{"formula": "Pd7In", "case": "thin film exposing the (100) face, thickness ~8 Å, Cd replacing the outermost In atoms", "xc": "HISS", "work function [eV]": 5.01}
{"formula": "NbCo2Al3", "sg": "P4/mmm", "case": "(110) surface, 8.0 Å film", "xc": "HSE", "work function [eV]": 4.46}